Compound  Space group  System  Functional  Result  measured
Ba2 C3  C2/m  -  r2SCAN  ρ 4.39 g/cm3; E$_{coh}$ per atom 5.52 eV atom⁻¹  -
vanadium(II) oxide  Pm$\bar{3}$m  -  r2SCAN  ΔE$_{f}$ -2.2 eV atom⁻¹  VO (face-centred cubic, Fm-3m): formation enthalpy = -431.8 kJ/mol (298 K)
HP-LaPdSn  -  -  r2SCAN  modulus of rigidity (G) 41 GPa; E 107 GPa  -
Ca3 Cu4 O7  Cmmm  -  r²SCAN+U  net magnetic moment μ 0.0 μB per atom  -
Ni1 O3 Sc1  Cmcm  -  r²SCAN+U  incompressibility 188 GPa  -
trigonal trimagnesium diarsenide  -  -  diffusion Monte Carlo on cohesion (with LDA's fixed nodes)  DMC cohesive energy 2.81 eV atom⁻¹  -
Y2MoO5  P4/m  -  HSE06  net magnetic moment μ 0.0 μB per atom  -
(10$\bar{1}$2) Co2 Cr1 Si2 V1 surface  P$\bar{6}$2m  -  r2SCAN  surface energy 2.6 J/m2  -
Cr2 N6 Nb3 Sc1  P6$_{3}$/mcm  -  r2SCAN  ΔE$_{f}$ -1.3 eV atom⁻¹  -
P2 Ru2 S1  P2$_{1}$  -  r²SCAN+rVV10  maximum on-site magnetic moment 0.28 μ_B; magnetic polarization J 0.00 T; abs(P(E$_{F}$)) 0.00 %  -
Ga1 Rh1 Sb3 Y1  P4mm  -  r²SCAN+rVV10  cell volume per atom 24 Å³/atom  -
(100) Bi1 Na1 Zn1 surface  Pnma  -  r²SCAN+rVV10  IP 2.9 eV  -
Be2 O8 P2 V1  P$\bar{3}$c1  -  r²SCAN+U  net magnetic moment μ 0.0 μB per atom  -
Cr2 Nb5 O4  I4/mmm  double counting: following, bands: r2scan, kelvin: 600  r²SCAN+DMFT at 600 K, paramagnetic  energy gap from paramagnetic DMFT 0.0 eV; m*/m$_{band}$ (DMFT) 1.17; linear specific-heat coefficient γ (DMFT, per f.u.) 15.7 mJ/(mol K²); DMFT persistent local moment 0.16 μ_B; instantaneous local moment (DFT+DMFT) 1.77 μ_B  -
Cl7 Fr1 W1  P$\bar{1}$  -  r2SCAN  ρ 4.01 g/cm3; decomposition energy (negative if stable) 18 meV/atom  -
O5 Ru1 V2  P1  -  r²SCAN+U  ρ 5.64 g/cm3; decomposition energy (negative if stable) 56 meV/atom; total DOS at the Fermi energy 0.12 per eV per atom  -
LaYNi2Te5  P21/m  -  r²SCAN+rVV10  theoretical energy band gap 0.0 eV  -
WSi  P4/nmm  (001) surface  r2SCAN  surface energy 2.5 J/m2  -
Ag2 Cs1 F2 N2 O6 Rb1  P$\bar{6}$m2  -  r2SCAN  ΔE$_{f}$ -1.1 eV atom⁻¹  -
Al1 Mo1 Nb1 O7  Cm  -  r²SCAN+rVV10  ΔE$_{f}$ -2.6 eV atom⁻¹  -
Ca2 Cd1 Mg3 Ni1 S7  P1  -  r2SCAN  ρ 3.40 g/cm3; decomposition energy (negative if stable) 85 meV/atom; E$_{coh}$ per atom 4.07 eV atom⁻¹  -
Ga2 Mg2 N5 P1  Cm  -  r²SCAN+rVV10  net magnetic moment μ 0.0 μB per atom  -
Fe3RhO6  Ia-3  -  r²SCAN+U  ρ 5.78 g/cm3; decomposition energy (negative if stable) 18 meV/atom  -
BaSr4Lu2Bi4O18  P21  -  r²SCANh  theoretical energy band gap 1.4 eV  -